First-principles data

1. Mg4RhPtIn2 in P-6m2: DFT-r2SCAN mean Bader charge (Mg) 1.50 e, mean Bader charge (Rh) -2.79 e, mean Bader charge (Pt) -2.93 e, mean Bader charge (In) -0.15 e
2. HfVIrAl in F-43m: DFT-r2SCAN mean Bader charge (Hf) 1.45 e, mean Bader charge (V) 0.50 e, mean Bader charge (Ir) -3.37 e, mean Bader charge (Al) 1.41 e